Crystal, System, Functional, Remark, Smallest Sb-Sb separation within the cluster [angstrom], Nearest-neighbor distance to a surface N atom [angstrom], net Bader charge of the cluster [e], "Cluster-projected net spin moment, Hirshfeld scheme [μB]", Cluster/support interaction energy with the isolated cluster kept at its adsorbed geometry (positive for attraction) [eV]
a 2-atom Sb cluster on bare β-Si3N4(0001), lowest heaped or upright form, r2SCAN+rVV10, "the surface is metastable, as it has a lower form", 2.50, 2.27, 0.21, 0.0, 1.46